[PET-MAD-S 1.6 (machine-learned potential)] AlGaAs2(11-20) surface [P3m1], thickness t = 12.0 Å: E_surf = 0.69 J m-2
[r2SCAN] rock-salt MgS [Fm-3m], (110) surface, 20.1 Å film (remark: doubtful: it includes the strain energy of another functional's geometry): E_surf = 1.04 J m-2
[MACE-MPA-0 (machine-learned potential)] WC(10-10) surface [P63/mmc], thickness t = 10.1 Å: E_surf = 3.18 J m-2; vs expt.: WC (P-6m2): mean surface energy = 2.8 J/m²
[r2SCAN] WC-type TaN(11-20) surface, thickness t = 4.4 Å (remark: doubtful: it includes the strain energy of another functional's geometry): E_surf = 3.53 J m-2
[PET-MAD-S 1.6 (machine-learned potential)] TaNbC2(11-20) surface [P-6m2], thickness t = 7.4 Å: E_surf = 2.66 J m-2
[PET-OMat-S (machine-learned potential)] PtPdSi2(1 0 0) surface [Pmn21], thickness t = 5.4 Å: E_surf = 1.29 J m-2
[PET-OMat-S (machine-learned potential)] InGaN2 [P3m1], (11-20) surface, 8.4 Å film: E_surf = 1.22 J m-2
[LDA] MnFeCo2(1 1 0) surface [P4mm], thickness t = 3.4 Å (remark: doubtful: it includes the strain energy of another functional's geometry): E_surf = 3.76 J m-2
[PBEsol] Mg3Au [P63/mmc], (0001) surface, 4.2 Å film: E_surf = 0.94 J m-2
[r2SCAN+D3(BJ)] HfZrO4(1 0 0) surface [Pmmn], thickness t = 3.6 Å: E_surf = 1.26 J m-2
[PET-MAD-S 1.6 (machine-learned potential)] RePtS2Te2 [Imm2], (110) surface, 10.2 Å film: E_surf = 0.47 J m-2
[PET-OMAD-S (machine-learned potential)] Hf3TiNb2N6 [C2/m], (100) surface, 6.7 Å film: E_surf = 1.20 J m-2
[LDA] wurtzite InSb(11-20) surface [P63mc], thickness t = 9.2 Å (remark: doubtful: it includes the strain energy of another functional's geometry): E_surf = 0.45 J m-2
[PET-MAD-S 1.6+D3(BJ) (machine-learned potential)] Na6SbBi(11-20) surface [P-6m2], thickness t = 13.4 Å: E_surf = 0.53 J m-2
[PET-MAD-S 1.6 (machine-learned potential)] TiAl3-type TaGa3(1 0 0) surface, thickness t = 3.8 Å: E_surf = 1.68 J m-2
[SevenNet-l3i5 (machine-learned potential)] B20 FeSi(0 0 1) surface, thickness t = 11.1 Å: E_surf = 1.80 J m-2
[PBE] InGaNAs(11-20) surface [P3m1], thickness t = 3.5 Å (remark: doubtful: it includes the strain energy of another functional's geometry): E_surf = -0.12 J m-2
[PBEsol] ZrO2(1 0 1) surface [P42/nmc], thickness t = 5.9 Å: E_surf = 1.11 J m-2; vs expt.: ZrO2 (tetragonal, P42/nmc): mean surface energy = 0.9 J/m² (powder, nanostructure, surface enthalpy, nanocrystalline, area from XRD crystallite size, oxide melt solution calorimetry)
[PBE] Au2O3(0 1 0) surface [Fdd2], thickness t = 12.8 Å (remark: doubtful: it includes the strain energy of another functional's geometry): E_surf = 1.09 J m-2
[PET-MAD-S 1.6 (machine-learned potential)] BeTiCTe [R3m], (11-20) surface, 5.0 Å film (remark: doubtful: the cells may differ in a second way, such as a distortion that only some of them made, so their differences needn't come from the stated change): E_surf = -0.25 J m-2
[PBEsol] TaNb2N3 [Amm2], (010) surface, 4.4 Å film: E_surf = 3.34 J m-2
[MACE-MPA-0 (machine-learned potential)] ScVSi4(1 1 0) surface [F222], thickness t = 4.2 Å: E_surf = 1.33 J m-2
[PET-MAD-S 1.6 (machine-learned potential)] face-centered cubic Zr(0 0 1) surface, thickness t = 4.5 Å: E_surf = 1.33 J m-2; vs expt.: Zr (α (hcp), P63/mmc): mean surface energy = 1.9 J/m²
[PET-OMat-S (machine-learned potential)] Ta2AsP(1 0 0) surface [Imm2], thickness t = 5.0 Å: E_surf = 2.32 J m-2
[r2SCAN] antifluorite Mg2Si(1 1 0) surface, thickness t = 4.5 Å: E_surf = 0.83 J m-2
[PET-OMat-S (machine-learned potential)] In2O3 [Pbcn], (100) surface, 4.0 Å film: E_surf = 1.06 J m-2
[SevenNet-l3i5 (machine-learned potential)] HfTiO4(0 0 1) surface [P-421m], thickness t = 18.5 Å: E_surf = 1.77 J m-2
[revPBE] MnP-type PtGe(0 1 0) surface, thickness t = 7.4 Å (remark: doubtful: it includes the strain energy of another functional's geometry): E_surf = 1.04 J m-2
[BLYP] RuIr(11-20) surface [P-6m2], thickness t = 4.1 Å (remark: doubtful: it includes the strain energy of another functional's geometry): E_surf = 2.24 J m-2
[PET-OMat-S (machine-learned potential)] AlB2-type NbB2(10-11) surface, thickness t = 8.3 Å: E_surf = 1.89 J m-2
[PBEsol] α-Li3N(10-10) surface, thickness t = 12.5 Å: E_surf = 0.56 J m-2
[PBEsol] CuInO2(11-20) surface [P3m1], thickness t = 5.1 Å: E_surf = 0.75 J m-2